Calculated properties

We ran PBEsol on r2SCAN+rVV10 geometries on a free-standing (101) film of 6 cation layers cut from tetragonal (P42/nmc) ZrO2 (indexed on a 3.6 × 3.6 × 5.2 Å cell, with 2 H2O taken up on each face, doped with 2 Al for Zr and 1 O vacancy per 45 Å² cell, dopants in the outermost cation layer) (remark: the same calculation in r2SCAN+rVV10 missed its lab check; includes a lasting rearrangement of the host; the doped film is only metastable with the dopants in the middle) and found that its energy change on moving Al from the slab center to the given site (negative if downhill) is -0.921 eV per Al.